Calculated properties

1. NbAs (I41md): r2SCAN meta-GGA mean absorption cross section per unit volume of a small sphere in water at wavelengths from 400 to 700 nm 10.7 μm² per μm³